Simulation summary

* magnesium impurity at the CSL Σ9 (114)[11̄0] symmetric tilt boundary in fcc rhodium, most stable solute configuration, Γ = 1/1.23 atoms/nm²: r²SCAN nearest Rh neighbor distance of the Mg solute 2.71 Å, atoms-in-molecules (AIM) charge of the Mg solute atom 1.62 e, Voronoi volume V_V of solute Mg 15.7 Å3